Calculated properties

We ran r²SCAN+U on NiCr2O4 [Imma] and found that its ΔE for the lowest-energy site swap of two unlike atoms is 1.42 eV. When interstitial Te in In2Te5(I) [Cc] is calculated with r²SCAN+rVV10, against HSE06's band edges, the donor level below the CBM is 0.96 eV. We ran r2SCAN on CaTi(SO4)3 [R3c] and found that its calculated energy band gap is 2.82 eV. We ran r²SCAN+U on the (310) surface of TiV2O4 [Fd-3m] (remark: with the H2O split) and found that its H2O adsorption energy at a metal or metalloid cation site is -2.77 eV and its ΔΔE_ads(H2O − NH3) at a metal/metalloid ion site is -1.33 eV. We ran HSE06 on Cu2InBSe4 [I-42m] and found that its calculated energy band gap is 0.82 eV. When the (100) surface of antiperovskite Mn3CuN [Pm-3m] is calculated with r2SCAN, the meta-GGA (r2SCAN) adsorption energy for *H is -0.34 eV, the meta-GGA (r2SCAN) adsorption energy for *N is -0.78 eV and the r2SCAN adsorption energy of H relative to that of N is 0.44 eV. When the (010) surface of InGaAl2O6 [Cm] is calculated with band alignment in G0W0 (on r²SCAN's bands), the G0W0 ionization potential of the most stable surface is 9.37 eV and the one-shot GW electron affinity at the most stable facet is 3.81 eV. When BaPt2SnSb [P21/m] is calculated with r2SCAN, the volume is 24.2 A^3/atom.